Calculated properties

substitutional Hf at the Si site 5.0 Å below the Ni/Si-terminated NiSi(010) surface, indexed with b < a < c by RPBE on rescaled rev-vdW-DF2 geometries (remark: the same calculation in rev-vdW-DF2 missed its lab check on pure metals) => Hf_Si defect formation energy with chemical potentials from solid Hf and solid Si 0.79 eV
TiAlN₂ (I4₁/amd), Sᵢ defect, minimum-energy position, for H₂S decomposing to dissolved S and free H₂ by PBEsol on rescaled r²SCAN geometries (remark: not checked against measurements; the small cell strains the interstitial, raising its energy) => heat of solution without zero-point correction 6.12 eV, solution energy E_sol with r²SCAN ZPE 6.06 eV
Si₂CN₄ (silicon carbodiimide nitride) (Aea2), Cr_{Si} defect by r²SCAN with HSE06 band edges (remark: less sure for a partly filled d or f shell; the host's gap may be too narrow; this method missed its lab check) => (1+/0) defect level above the top of the valence band 1.13 eV, (1+/0) defect level below the bottom of the conduction band 4.64 eV, (0/1-) defect level above the top of the valence band 2.97 eV, (0/1-) defect level below the bottom of the conduction band 2.80 eV
hexagonal lanthana, Oᵢ-Y_{La} associate, minimum-energy configuration at every charge state by HSE06 (remark: it may have changed its form; not checked against measurements) => (+2/0) charge transition level above the VBM at -2% biaxial strain in the (001) plane 0.918 eV
amorphous Al3O3N, reaction Al-O + HCl → Al-Cl + H-O of one molecule with one Al-O bond, at one 1.76 Å bond picked as typical, with the attacked Al bonded to 2 O and 2 N, and the leaving O to 3 Al at angles of 93° and 137° to the bond by PBE0-D3(BJ) on r²SCAN+rVV10 geometries (remark: barely checked against measurements; a learned potential made the glass; other bonds change too; probably about 0.2 eV too low, to judge by coupled cluster on molecules; the search is unsure in glasses with a metal; the attacked bond doesn't fully break) => ΔE‡ (relative to the separated gas molecule and glass) 3.39 eV, activation barrier ΔE‡ referenced to the molecule's most stable precursor state at the bond 0.10 eV
ZnF₂ (110), ligand transfer F* + Si(CH3)3(NMe2) → NMe2* + SiF(CH3)3, which hands NMe2 to a top Zn atom (originally bonded to 5 F), 1.65 nm² surface cell by rev-vdW-DF2//r²SCAN+rVV10 (remark: not checked against measurements) => adsorption energy of the unreacted molecule (negative = exothermic) -1.39 eV, reaction energy ΔE = E(separated products) − E(separated reactants) 0.04 eV, final-state energy before desorption, relative to the separated reactants -0.33 eV, reaction energy of the product desorption step 0.37 eV, reaction energy from the separated reactants to the separated products, in the surface's lowest form found -0.12 eV
ZrO₂(1̄11) (monoclinic, hydroxylated, bridging OH at 4.5 nm⁻²), surface Zr atom (bonded to 8 O; 1.9 Å below the adsorbate-free surface's top heavy atom) beside intact adsorbed SiMe3(OEt), θ = 0.75 nm⁻² by HSE06 ΔSCF on r²SCAN+rVV10 geometries (remark: its lab check passed, but had no case like this; a bond of the surface opens; less sure for a transition metal in a compound) => XPS chemical shift of Zr 3d5/2 from the substrate component 0.16 eV
a-InGaZnO (In:Ga:Zn = 3:1:1), O atom (bonded to 3 In; 2.84 Å from the defect) at an O vacancy (charge 0; the missing O was bonded to 4 In; nearest metals In at 1.9 Å, In at 2.3 Å, In at 2.6 Å, In at 2.6 Å and In at 2.8 Å) by r2SCAN (remark: such values missed their lab check; a learned potential made the glass; it may ionize in a larger cell) => ¹⁷O quadrupolar coupling constant C_Q 5.77 MHz, asymmetry parameter of the nuclear quadrupole interaction 0.12
TiN (titanium nitride) (Fm3̄m), F randomly substituted for N, 12.0 defects per 100 lattice sites, i.e. 24% of the N sublattice by r²SCAN on PBEsol geometries => Fermi-level DOS per atom 0.46 states/(eV atom)
corundum (aluminum oxide), Mg_{Al}-Ga_{Al} associate, charge +1, spin 1, about C1 symmetry, nucleus: Mg with 6 O at 1.94 to 2.34 Å, part of the defect, 2.34 Å from the atom with the most spin by HSE06 (remark: the isotropic part lacks core polarization) => principal value of A(²⁵Mg) with the lowest magnitude 0.57 MHz, intermediate-magnitude principal value of the ²⁵Mg hyperfine tensor 1.42 MHz, ²⁵Mg HFC principal component Aii (largest in magnitude) 1.47 MHz
amorphous oxide of Ga and Zn in the atomic ratio 5:1, Ga atom (neighbours O at 1.83, 1.85 and 1.90 Å; H at 1.56 Å; nearest metal Ga at 2.94 Å; 1.56 Å from the defect) at an O vacancy holding one H (charge +1; as H on metal; the missing O was bonded to 2 Ga and 1 Zn; nearest metals Ga at 1.7 Å, Zn at 2.0 Å, Ga at 2.5 Å, Ga at 2.8 Å and Ga at 3.2 Å) by HSE06 ΔSCF on r²SCAN geometries (remark: not checked against measurements; a learned potential made the glass; without the cell's charged background, about 0.2 eV higher per unit of positive charge) => Ga 2p XPS binding energy shift vs. the mean over Ga atoms in the defect-free film 0.02 eV
Ir in place of one Ti atom 0.6 Å below the Si/Ti-terminated C54-TiSi2(131) surface, axes a < b < c by BEEF-vdW on rescaled rev-vdW-DF2 geometries (remark: the same calculation in rev-vdW-DF2 missed its lab check on pure metals) => Ir_Ti defect formation energy with chemical potentials from solid Ir and solid Ti -0.28 eV, impurity segregation energy, E(this site) − E(same site type 4.6 Å deep) -0.72 eV
HfO2 (Pca21), Ta on Hf's site next to interstitial H, charge -1, spin 1/2, about C1 symmetry, nucleus: O with 3 Hf at 2.05 to 2.14 Å and 1 Ta at 2.73 Å, 2.73 Å from the atom with the most spin by HSE06 (remark: the electron may be partly the host's own) => p-projected spin magnetization within the atom's PAW sphere 0.003 electrons
SiC (silicon carbide) (P6₃mc), Fe_Si at the Si core of the basal-plane 90° Shockley partial dislocation, 4H polytype, Burgers vector 1/3⟨1-100⟩, line along ⟨11-20⟩, glide plane (0001), core structure: glide set, with the double-period reconstruction, one defect per 12.3 Å of line by HSE06 on r²SCAN geometries (remark: not checked against measurements) => (+2/+1) transition level above the bulk valence band maximum for the defect in bulk material 0.07 eV, (+1/0) transition level above the bulk valence band maximum for the defect in bulk material 0.41 eV, (0/-1) transition level above the bulk valence band maximum for the defect in bulk material 0.88 eV, (-1/-2) transition level above the bulk valence band maximum for the defect in bulk material 2.86 eV
SnS-type SiGeSeTe monolayer with Si and Se on top and Ge and Te on the bottom, in a form that is relaxed from a start with the two planes slid opposite ways, and the metals close together between the chalcogens, on the polar form's lattice by PBEsol (remark: not checked against measurements; the gap closes away from the polar form, so it's sensitive to the k-mesh; the gap closes, so it's sensitive to the k-mesh) => E_tot w.r.t. the polar form -325.42 meV per 4-atom cell
a-InGaZnO (In:Ga:Zn = 2:1:3), Zn atom (bonded to 4 O; 2.52 Å from the defect) at an O vacancy holding one H (charge +1; as H on metal; the missing O was bonded to 2 In and 2 Zn; nearest metals Zn at 2.0 Å, In at 2.1 Å, In at 2.4 Å, Zn at 2.5 Å and Zn at 3.5 Å) by LAK on r²SCAN geometries (remark: such values missed their lab check; a learned potential made the glass) => ⁶⁷Zn quadrupolar coupling constant C_Q 28.1 MHz
single silicon adatom on a bare GaAs(110) surface by transition-state theory on HSE06//r²SCAN+rVV10 with r²SCAN+rVV10's prefactor (remark: the same calculation in r2SCAN+rVV10 missed its lab check on barriers; the adatom is metastable, as it's lower once it enters or rearranges the surface) => rate constant k_hop(25 °C) per path, second easiest direction 4.1e-05 s⁻¹, rate constant k_hop(100 °C) per path, second easiest direction 0.11 s⁻¹, rate constant k_hop(250 °C) per path, second easiest direction 900 s⁻¹, rate constant k_hop(400 °C) per path, second easiest direction 130000 s⁻¹
diffusion of the pair of substitutional S and a vacancy on Sc sites along the Σ5 (310)[001] symmetric tilt grain boundary in L12 Al3Sc by PBEsol (remark: not checked against measurements; a path might leave an antisite behind; a lower path may exist) => migration energy along [13̄0] 3.59 eV
surface reaction SiBr₃N(CH₃)₂_ads → SiBr₂N(CH₃)₂_ads + Br_ads on tetragonal MoSi₂(110) terminated by both Mo and Si atoms by RPBE//rev-vdW-DF2 (remark: an adsorbate has partly split; further bonds break past the saddle) => ETS − EIS, with the adsorbed reactant as initial state 0.42 eV
amorphous oxide of In and Ga in the atomic ratio 1:2, Ga atom (bonded to 4 O; 3.83 Å from the defect) at an O vacancy holding one H (charge -1; as H on metal; the missing O was bonded to 1 In and 2 Ga; nearest metals Ga at 1.5 Å, In at 1.6 Å, Ga at 2.3 Å, Ga at 3.3 Å and In at 3.4 Å) by r2SCAN (remark: not checked against measurements; a learned potential made the glass; metals trap two of the electrons, and in HSE06 such forms are almost never as stable as charge +1; without the cell's charged background, about 0.2 eV higher per unit of positive charge; with the core hole its sign may differ) => Ga 1s binding energy shift in the initial-state approximation, relative to the Ga mean in the pristine film -0.07 eV, initial-state chemical shift of the Ga 1s XPS binding energy from the same atom's defect-free value 0.05 eV
polar orthorhombic (Pca21) ZrO2 with Y on 12.5% of the cation sites and W on 6.25% of the cation sites, stress-free, one quasi-random Zr26Y4W2O64 cell, uniform polarization reversal through the tetragonal structure by r²SCAN+rVV10 (remark: not checked against measurements; the path passes a structure below both polar states; the tetragonal structure is distorted) => polarization switching barrier 18.4 meV per formula unit
(100) surface of silicon, initially bare with p(2×2) buckled dimers, after addition of 8.5 fluorine atoms per square nanometer, one impact of a neutral 25 eV Ar atom, normal incidence, impact parameter 0.78 Å to F (1.4 Å above the top) and 0.24 Å to Si (0.1 Å below the top), slab at 0 K by RPBE on r²SCAN geometries (remark: not checked against measurements; one trajectory, not a mean) => energy of the relaxed post-impact slab and all outgoing species at rest, relative to the initial slab plus the isolated projectile 6.06 eV
an Al vacancy near the interface of SiO2 on the polar faces of Al0.25Ga0.75N, 0.6 Å into the Al0.25Ga0.75N from interface 1, the metal face, (0001), of Al0.25Ga0.75N against SiO2, at a site bonded to 3 N + 1 O by TASK (remark: one site in one model; a metastable level in HSE06; a broken-symmetry spin state; the same calculation in HSE06 missed its lab check) => ε(0/-1) − E_VBM, Al₀.₂₅Ga₀.₇₅N 0.59 eV
SiOCN (amorphous, 11 at% H, model formula Si₄₀O₄₀N₁₈C₁₀H₁₄), reaction Si-N + HBr → Si-Br + H-N of one molecule with one Si-N bond, for a representative 1.74 Å Si–N bond, attacked Si coordinated by 3 O and 1 N, leaving N by 1 H and 2 Si at 107° and 139° to the bond by transition-state theory on r²SCAN+rVV10 (remark: not checked against measurements; the glass is a bond-switching model; the attacked bond doesn't fully break; no tunnelling or back reaction) => log10(A/s⁻¹) at 900 °C (ZPE term included in A) 12.1
amorphous In-Ga-Zn oxide (In:Ga:Zn = 2:1:2), Ga atom (neighbours O at 1.83, 1.87 and 1.88 Å; H at 1.61 Å; nearest metal In at 3.01 Å; 1.61 Å from the defect) at an O vacancy holding one H (charge 0; as H on metal; the missing O was bonded to 2 Ga and 1 Zn; nearest metals Ga at 1.7 Å, Zn at 1.9 Å, Ga at 2.3 Å, Zn at 3.0 Å and In at 3.4 Å) by LAK on r²SCAN geometries (remark: not checked against measurements; a learned potential made the glass; it may ionize in a larger cell; the isotropic part lacks core polarization; this form is never the stable one in HSE06) => Fermi contact term of the ⁶⁹Ga nucleus -43.6 MHz, gallium-69 principal hyperfine value of least magnitude -29.5 MHz, principal ⁶⁹Ga hyperfine coupling constant of intermediate magnitude -50.0 MHz, largest-magnitude ⁶⁹Ga A-tensor principal component -51.3 MHz
Cl/CoSi₂(111) (Si-Co-Si trilayer termination) at 12.8 Cl nm⁻², from the clean surface, 1.10 nm² surface cell by r²SCAN+rVV10 (remark: a rebuilt layer, which a real surface needn't reach) => number of back bonds broken in the simulation cell 9
Hf-substituted R3m InGaZnO₄ (In-site fraction 4%, dopant density 4.9×10²⁰ cm⁻³), layered host with Ga and Zn in separate planes, neutral periodic dopants, undoped r2SCAN lattice kept, Wyckoff site symmetry 3m, no SOC by r2SCAN (remark: not checked against measurements; another form is close in energy, and other methods may prefer it) => band velocity at the Fermi surface normalized to the undoped band's (corrected for the dopant array's band folding) 0.99, unfolded spectral weight at the Fermi wave vector kF 99 %, Hf contribution to the band at the Fermi level 0.4 %, projected weight of the undoped band on the atom to be replaced, at the Fermi surface 1.2 %
adsorbate-free GaSb(110), etch step Br2(g) → 2 Br (each on 1 Ga) (Br2 breaking its Br-Br bond), 1.58 nm² surface cell by r²SCAN+rVV10 => outward supercell dipole with surface-bound products minus that of the starting surface -0.47 e Å
dissociation of Si₃H₈* into SiH₃SiH₂* and SiH₃* on the Si-terminated NiSi₂(111) slab precovered by PF₃ at 1.7 per nm², surface cell area 1.15 nm² by rev-vdW-DF2 (remark: this method missed its lab check on clean surfaces' barriers; only an estimate, as no saddle converged) => ETS − EIS, with the adsorbed reactant as initial state 0.82 eV, transition-state energy relative to that on the clean surface, both referenced to the gas phase -0.10 eV
amorphous Ga-Zn oxide (Ga:Zn = 1:1), O atom (bonded to 1 Ga and 3 Zn; 3.06 Å from the defect) at an O vacancy holding one H (charge +1; as H on metal; the missing O was bonded to 1 Ga and 2 Zn; nearest metals Zn at 1.7 Å, Zn at 2.0 Å, Ga at 2.9 Å, Ga at 3.0 Å and Ga at 3.4 Å) by LAK on r²SCAN geometries (remark: such values missed their lab check; a learned potential made the glass) => ¹⁷O quadrupolar coupling constant C_Q 3.45 MHz
COOH on the hfac-covered Rh(111) surface (1.3 hfac nm⁻²), 1.57 nm² cell, hfac: hexafluoroacetylacetonate by rev-vdW-DF2 => shortest O-Rh distance (adsorbate O, surface Rh) 2.15 Å, shortest C-Rh distance (adsorbate C, surface Rh) 1.98 Å, length of the longest O-C bond within the adsorbed species 1.31 Å, d(O–H) in the adsorbate 1.00 Å
InGaZnO₄ (IGZO) (P2/m), Li_{Zn}-Li_{Zn} associate, Ga and Zn ordered in rows, charge -1, spin 1/2, about Cs symmetry, nucleus: O with 1 Ga at 1.89 Å and 2 Li at 2.01 Å, with the most spin by r²SCAN on HSE06 geometries (remark: in a test radical the isotropic part was over 25% off the all-electron value) => isotropic part of the ¹⁷O hyperfine tensor -95.5 MHz, ¹⁷O dipolar hyperfine coupling T (A∥ = a_iso + 2T) -122 MHz